First-principles data

Crystal	Space group	System	Functional	Remark	Result
InAlB2Sb4	No. 25	-	DFT (PBEsol)	-	density of states within about 0.4 eV of the Fermi energy 0.129 states/eV per atom; arithmetic mean of the Voigt and Reuss shear moduli 35.16 GPa; Young's modulus (Voigt–Reuss–Hill average) 89.74 GPa; max. Γ phonon freq. (computed cell) 503.4 1/cm; isotropic Poisson ratio (VRH) 0.276; HV (empirical estimate) 5.309 GPa
Ti4GaSiN2	No. 187	-	PET-OMat-S (machine-learned potential)	-	lowest optical-branch frequency at the BZ center (negative for an imaginary mode) 106.6 1/cm
La2YCuO6 (lanthanum yttrium copper oxide)	No. 10	-	AM05	-	formation energy -2.72 eV/atom
Nb3Ge5As	C2	-	optPBE-vdW	-	formation energy -0.28 eV/atom
Co4SiGe	P4/mmm	-	RPA@r²SCAN	doubtful: it includes the strain energy of another functional's geometry	E_mix (ref. Co2Si and Co2Ge, both Fm-3m) -2.432 meV/atom
MoWFe6Si4	I4/mmm	-	DFT (PBEsol)	-	density of states within about 0.4 eV of the Fermi energy 0.620 states/eV per atom; arithmetic mean of the Voigt and Reuss shear moduli 152.4 GPa; Young's modulus (Voigt–Reuss–Hill average) 387.7 GPa; max. Γ phonon freq. (computed cell) 437.8 1/cm; E_mix (ref. WFe3Si2 and MoFe3Si2, both P4/mmm) -0.594 meV/atom; isotropic Poisson ratio (VRH) 0.272
MAX-phase Zr2InN	-	ε_[0001] = +1.5%, uniaxial	hybrid DFT (HSE06)	-	calculated E_gap 0.00 eV
Cs2SrRuO6 (cesium strontium ruthenium oxide)	No. 225	-	DFT (LDA)	-	average volume per atom 15.7 A^3/atom
Hg2GeSnBi4	No. 82	-	hybrid DFT (HSE06)	-	density of states within about 0.2 eV of the Fermi energy 0.093 states/eV per atom
HfZrTiTe5S	No. 1	-	r²SCAN+D3(BJ)	-	formation energy -1.07 eV/atom
AgBiSeF2	Cmcm	-	DFT (r2SCAN)	-	formation energy -1.40 eV/atom
ZrSn7O16	P1	-	DFT (r2SCAN)	-	mean separation ⟨d⟩ between tin and its 7 closest neighbors 2.143 Å